r2SCAN+rVV10 gives Rb3Sc3PaS8 in R-3m an average atomic basin volume of rubidium from Bader analysis of 27.3 Å³, an average atomic basin volume of scandium from Bader analysis of 10.3 Å³, an average atomic basin volume of protactinium from Bader analysis of 19.7 Å³ and an average atomic basin volume of sulfur from Bader analysis of 31.5 Å³.
r2SCAN+rVV10 gives Au$_{2}$SbTe$_{2}$ in P$\bar{3}$m1 a main component V$_{zz}$ of the EFG tensor at Sb of 4.01 ×10²¹ V/m², an antimony electric field gradient (EFG) asymmetry parameter of 0.00, a Sb quadrupolar coupling magnitude of 52.7 MHz, a highest zero-field quadrupole resonance frequency of the Sb nuclei of 15.8 MHz, a main component V$_{zz}$ of the EFG tensor at Te of 1.67 ×10²¹ V/m² and a tellurium electric field gradient (EFG) asymmetry parameter of 0.00.
r2SCAN+U+rVV10 gives CrF$_{5}$ in Pnma an average Cr Bader charge of 2.48 e and an average F Bader charge of -0.50 e.
r²SCAN predicts that UCs$_{2}$Te$_{3}$O$_{12}$ in R$\bar{3}$m has a net magnetic moment μ of 0.06 Bohr magnetons per atom.
r²SCAN predicts that Ag3Al2F9 in R-3c has an energy separation between the two highest valence bands of 0.00 eV.
r²SCAN predicts that Zn$_{3}$Mg$_{4}$Ca$_{2}$ in C2/m has a C44 of 21.5 GPa, a C55 of 19.7 GPa, a C66 of 18.6 GPa, a C15 of -4.3 GPa, a C25 of 7.8 GPa and a C35 of 1.6 GPa.
r²SCAN predicts that GaPdSi in F$\bar{4}$3m has a real part of the dielectric function at 633 nm of -3.1 and an optical dielectric constant (imaginary part, 633 nm) of 13.
HSE06 predicts that SnZnP$_{4}$O$_{12}$ in C2/c has a computed lowest direct bandgap of 5.10 eV, a bandgap calculated with spin–orbit coupling (SOC) of 4.87 eV and a computed minimum direct band gap with spin-orbit coupling of 5.05 eV.